First-principles data

compound  symmetry  system  method  remark  result
NiLi  Pm-3m  -  BEEF-vdW  -  volume per atom 11.5 Å3/atom
SrMgZnGa2  I-4m2  +1.5% biaxial strain in the (110) plane  HISS  -  lowest ω_opt(Γ) (< 0 if imaginary) 94.86 cm^-1
Na2Cu2SeTe  P-6m2  -  PBEsol  without LO-TO splitting  highest phonon wavenumber at q = 0 (without LO–TO splitting) 235 cm^-1
BiSb3O8  C2  -  B3LYP  -  calculated direct band gap 4.324 eV
B2NP  P3m1  +3% biaxial strain in the (11-20) plane  r2SCAN  -  lattice strain perpendicular to the (11-20) planes -1.075 %
Zr3PbO8  P-43m  -  r2SCAN  -  hole conductivity effective mass (directional harmonic mean) 1.470 m₀
Sc3Au2Pt  P4/mmm  -  SevenNet-0 (machine-learned potential)  -  G_VRH 12.46 GPa; modulus of elasticity (Hill average) 36.00 GPa; elastic stiffness coefficient c11 111.5 GPa; elastic stiffness coefficient c12 104.5 GPa; elastic stiffness coefficient c13 103.3 GPa; elastic stiffness coefficient c33 122.0 GPa
LaCo2Al  R-3m  -  PBEsol  doubtful: it relaxed to a cell whose proportions differ from the given one's by over 8%  volume per atom 18.1 Å3/atom
InGa2Al2P5  R3m  -  PBEsol  -  bulk elastic modulus 81 GPa
GaS  R-3m  +2.25% shear strain between [11-20] and [0001]  BEEF-vdW  -  E_strained − E_unstrained 0.077 meV per atom; shear stress component 0.033 GPa
cubic BAs  F-43m  +1.6% uniaxial strain along [110]  r2SCAN  -  E_strained − E_unstrained 3.339 meV per atom; axial stress under uniaxial loading (tensile positive) 4.882 GPa
Sn4RuP4  P1  -  PET-MAD-S 1.6 (machine-learned potential)  -  volume per atom 22.2 Å3/atom
SrMgCdH6  P312  -  PET-OMat-S+D3(BJ) (machine-learned potential)  -  Debye temperature from elastic constants 327.9 K
AlBNP  Pmm2  -  PBEsol  without LO-TO splitting  highest phonon wavenumber at q = 0 (without LO–TO splitting) 802 cm^-1
MoAu5  Cmmm  -  EAM (force field)  not the ground state  volume per atom 17.1 Å3/atom
Ti4NiPd  Cmmm  on the lattice of Ti4PdAu  OFR2  -  DOS within ~0.2 eV of E_F 0.898 states/eV per atom
Cs2ZnCl2Br2  I4/mmm  -  WC  -  lowest ω_opt(Γ) (< 0 if imaginary) 45.70 cm^-1
ZrTi3N2  Imma  -  HSE12+SOC  -  volume per atom 13.0 Å3/atom
Mg2ZnO3  P-3m1  -  PBEsol  -  lowest ω_opt(Γ) (< 0 if imaginary) 142.7 cm^-1; lattice contribution to the thermal conductivity normal to the c axis at room temperature 13.10 W m⁻¹ K⁻¹; orientation-averaged phonon thermal conductivity at room temperature for isotopically pure material 11.93 W m⁻¹ K⁻¹
Ca2Al3  Fdd2  -  PET-OMAD-S (machine-learned potential)  -  bulk elastic modulus 42 GPa
MoSnO4  P213  +3% biaxial strain in the (001) plane, other dimensions held  PBEsol  -  lowest ω_opt(Γ) (< 0 if imaginary) 36.43 cm^-1; average ε_∞ 4.457; directionally averaged long-wavelength refractive index 2.111
Mg2CdSe3  Cc  -  PBEsol  -  total (electronic + ionic) dielectric constant 8.2
Mg2SSe  P-4m2  +1% biaxial strain in the (100) plane  PBEsol  -  volume per atom 24.5 Å3/atom
Mo4W5  P-3m1  -  r2SCAN+rVV10+SOC  -  DOS within ~0.2 eV of E_F 0.469 states/eV per atom
CsK4H5  C2/m  -  r2SCAN  -  average ε_∞ 2.669; directionally averaged long-wavelength refractive index 1.634
Pb4STe3  C2/m  -  PBEsol  -  volume per atom 31.3 Å3/atom
Hg2SiSeS3  P1  -  DD-r2SCANH  -  calculated bandgap energy 2.18 eV
CdSiAs2  P-4m2  -  LDA  -  DOS within ~0.2 eV of E_F 0.099 states/eV per atom; G_VRH 27.22 GPa; modulus of elasticity (Hill average) 72.35 GPa; elastic stiffness coefficient c11 102.9 GPa; elastic stiffness coefficient c12 46.55 GPa; elastic stiffness coefficient c13 56.83 GPa
Ba2RuRhGe2  P-4m2  -  HSE06  doubtful: it relaxed to a cell whose proportions differ from the given one's by over 8%  elastic stiffness coefficient c33 10.92 GPa; elastic stiffness coefficient c44 6.64 GPa; Hill-averaged Poisson ratio 0.193; longitudinal wave speed c_L in a polycrystal 2.852 km/s; isotropic aggregate V_S 1.760 km/s; Debye temperature from elastic constants 187.7 K
α-TiAu  -  +0.8% uniaxial strain along [001]  HSE06  -  calculated bandgap energy 0.00 eV
CaMgAgEu  F-43m  -  SOGGA  not the ground state; without LO-TO splitting  highest phonon wavenumber at q = 0 (without LO–TO splitting) 209 cm^-1
GaAl2PSb2  P3m1  -  PET-OMAD-S (machine-learned potential)  -  formation energy from the elements -0.15 eV per atom